Simulation summary

Calculations on BaLa₃Te₄ [#65] with r²SCAN+rVV10 yield a formation energy of -1.88 eV/atom. Calculations on NaTa3N5 [Cmcm] with r²SCAN yield a formation energy of -1.17 eV/atom. Calculations on Cs₃Ag₂F₆ [#139] with r²SCAN+rVV10 yield a formation energy of -2.24 eV/atom. With LDA, we obtain for Zr₅NbC₆ [#12] a formation energy of -0.90 eV/atom.